Simulation summary

Task: estimate the RPBE//r²SCAN+rVV10 result for the reaction O-Fe(C5H5)* + HCOOH → O-Fe(O2CH)* + CpH (co-reactant's ligand exchange; following O-H* + FeCp2 → O-Fe(C5H5)* + CpH; the grafted Fe is bonded to one O and one OH of the surface) on hydroxylated α-cristobalite SiO₂(101) with 4.9 single silanols per nm² (1.63 nm² simulation cell) (remark: not checked against measurements).
Answer: adsorption energy before reaction, E(adsorbed) − E(separated) -0.08 eV, reaction energy after desorption of the gaseous product, relative to the separated reactants -0.30 eV, energy of reaction from isolated reactants to adsorbed products, before any product desorbs -0.15 eV and E_des (product) -0.15 eV

Task: estimate the r²SCAN+rVV10 result for the reaction O-H* + SiBr4 → O-SiBr3* + HBr (first ligand exchange) on hydroxylated α-Al2O3(0001), with 15.3 bridging OH per nm² (1.37 nm² cell) (remark: not checked against measurements).
Answer: E(pre-reaction complex) − E(surface) − E(gas-phase reactant) -0.52 eV, ΔE from infinitely separated reactants to infinitely separated products -0.37 eV and reaction energy from separated reactants to separated products at the most favorable site found -0.50 eV

Q: What does rev-vdW-DF2//r²SCAN+rVV10 give for the ligand transfer F* + HBr → Br* + HF, which hands Br to a top In atom (originally bonded to 3 O and 3 F) on fluorine-terminated bixbyite-type In₂O₃(111) with a F surface density of 3.4 nm⁻² (in-plane supercell area: 1.78 nm2) (remark: not checked against measurements; the reagent may bind far more strongly at the surface's O)?
A: The E_ads of the reactant prior to reaction (more negative = stronger binding) is -0.19 eV.

Q: What does RPBE//r²SCAN+rVV10 give for the reaction Ga(CH3)3(g) → Ga(CH3)2* + CH3* (dissociative adsorption) at the two atoms of one dimer (bare Si and bare Si) on otherwise Cl-terminated Si(001)-(2×1) (computational cell spanning 2.36 nm^2) (remark: not checked against measurements)?
A: The E(pre-reaction complex) − E(surface) − E(gas-phase reactant) is -0.37 eV and the reaction energy relative to the separated reactants is -1.89 eV.

Q: What does r²SCAN+rVV10 give for the reaction Ge-H* + ZnEt2 → Ge-ZnEt* + C2H6 (ligand exchange on a hydrogen-ended surface) on H-passivated Ge(111), one H per top Ge (1.25 nm² simulation cell) (remark: not checked against measurements)?
A: The adsorption energy before reaction, E(adsorbed) − E(separated) is -0.42 eV, the reaction energy after desorption of the gaseous product, relative to the separated reactants is -1.26 eV, the energy of reaction from isolated reactants to adsorbed products, before any product desorbs is -1.50 eV and the E_des (product) is 0.24 eV.

Task: estimate the r²SCAN+rVV10 result for the reaction O-H* + AlCl3 → O-AlCl2* + HCl (first ligand exchange) on hydroxylated monoclinic ZrO2(001), with 7.5 bridging OH per nm² (1.07 nm² cell) (remark: not checked against measurements).
Answer: adsorption energy before reaction, E(adsorbed) − E(separated) -2.84 eV, reaction energy after desorption of the gaseous product, relative to the separated reactants -1.93 eV, reaction energy at the most stable site found, from separated reactants to separated products -2.41 eV, energy of reaction from isolated reactants to adsorbed products, before any product desorbs -2.48 eV and E_des (product) 0.55 eV

Task: estimate the HSE06-D3(BJ)//r²SCAN+rVV10 with a CCSD(T) cluster correction result for the etch step (*N)SiCl3 + Cl2(g) → *NCl + SiCl4(g) (Cl2 breaking the last Si-N back bond; once the site has reacted with 2 HCl) on β-Si₃N₄(0001) slab covered with 6.0 Cl/nm² and 6.0 NH/nm² (lateral cell size: 1.50 nm²) (remark: not checked against measurements; includes the strain of a crowded layer).
Answer: E_ads = E(surface + reactant) − E(surface) − E(reactant) -0.23 eV, relative energy of the separated products (separated reactants = 0) -0.63 eV, ΔE_rxn from isolated reactants to adsorbed products (before desorption) -1.05 eV and energy required to desorb the volatile reaction product 0.42 eV

Q: What does ωB97M-V//r²SCAN+rVV10 give for the reaction O-AlCl2* + H2O → O-AlCl(OH)* + HCl (co-reactant's ligand exchange; following O-H* + AlCl3 → O-AlCl2* + HCl; the grafted Al is bonded to one O and one OH of the surface) on hydroxylated hexagonal La2O3(0001), with 10.0 OH per nm² (1.20 nm² cell) (remark: not checked against measurements)?
A: The adsorption energy before reaction, E(adsorbed) − E(separated) is -0.82 eV.